| Formula | Case | Method | Remark | Result |
|---|---|---|---|---|
| adsorbate-free TiN(100) | ordered monolayer of the thiol C11H25NS (R-SH → RS* + ½ H2, R = 11-aminoundecyl), packing density 3.74 molecules/nm², 1 per supercell | rev-vdW-DF2 | not checked against measurements | energy change per molecule on reaction of the gas with the uncoated surface (negative if energy is released) -2.06 eV; area-normalized reaction energy with respect to the uncoated substrate and the vapor (negative values favorable) -7.7 eV/nm²; work function of the bare surface 3.20 eV |
| the aqueous cleavage of the Ga-N bond of Ga(OH)2(H2O)-NHGa(OH)2(H2O) (a cluster model of GaN) by HF with H3O⁺ | 3 further explicit waters, etchant at 1 mol/L, its parts already together, a path on which the metal first binds the new group | r2SCAN-D4/SMD//B3LYP-D4 | this method missed its lab check; the change with temperature is unreliable; rough, as its top isn't a saddle; the metal has fewer neighbors than in many solids, so may react far more easily than its film; the metal may hold too few waters; ωB97M-V's barriers on metals are below measured ones; forms with a further bridge, which can be much lower, were left out | log10(k_Eyring/s⁻¹) per bond at 80 °C with 1 mol/L pre-associated etchant 2.8 |
| tetragonal polymorph of HfO₂ (P42/nmc) with 6.25% of its cation sites taken by Al and 6.25% by Nb | on a (001) polar-phase template at -2% epitaxial strain, in its own energetically favored orientation, one Hf₂₈Al₂Nb₂O₆₄ quasirandom configuration | r2SCAN+rVV10 | the tetragonal cell is distorted, and is tetragonal only on average | mean bond distance of Al to its bonded neighbours 1.807 angstrom |
| orthorhombic Pbca (antipolar) Hf₀.₅Zr₀.₅O₂ doped with Sr at a 3.12% cation-site fraction and O-deficient through 1.56% compensating and 1.56% uncompensated O-site vacancies | relaxed lattice parameters and positions (zero stress), one Zr₁₆Hf₁₅SrO₆₂ SQS, no configurational averaging | r2SCAN+rVV10 | - | effective number of nearest neighbors of O 3.3; mean bond distance of O to its bonded neighbours 2.135 angstrom |